| crystal | space group | case | theory | remark | result |
|---|---|---|---|---|---|
| V2Sn (100) surface | I4/mmm | film 8.1 angstroms in thickness | HSE06 hybrid DFT | - | D(E) averaged from about 0.2 eV below to about 0.2 eV above EF 0.526 states/eV per atom |
| BaNi3 | P63/mmc | Sr_Ba, 1 of 8 replaced | HSE06 hybrid DFT | - | energy of substitution 0.00 eV |
| Ag2ClF2 | Fddd | Te_Cl, 1 of 6 replaced | HSE06 hybrid DFT | doubtful: the cells may differ in a second way, such as a distortion that only some of them made, so their differences needn't come from the stated change | D(E) averaged from about 0.4 eV below to about 0.4 eV above EF 0.271 states/eV per atom |
| Y3Cu2Ga9 | C2/m | Al substituting for Ga (6-fold site), 1 in 18 | HSE06 hybrid DFT | doubtful: the cells may differ in a second way, such as a distortion that only some of them made, so their differences needn't come from the stated change | energy of substitution 0.00 eV |
| TaRhCuGa | F-43m | (110) surface, 4.3 Å film | optB88-vdW | doubtful: it includes the strain energy of another functional's geometry | specific surface energy 1.70 J m⁻² |
| Co3Pd2 | P3m1 | Ag_Pd (site 2 of 4), dopant: Ag, 25% | OFR2 | - | D(E) averaged from about 0.4 eV below to about 0.4 eV above EF 0.916 states/eV per atom; degree of spin polarisation around EF -63.92 %; net magnetic moment of the simulation cell (spin only) 11.58 μB; largest on-site spin moment 1.994 μB |
| TaNbI6Br2 | C2 | - | HSE06+D3 | - | calculated band gap Eg 0.94 eV |
| Y2NiZn (110) surface | P4/mmm | film 9.7 angstroms in thickness | HISS | - | calculated band gap Eg 0.00 eV |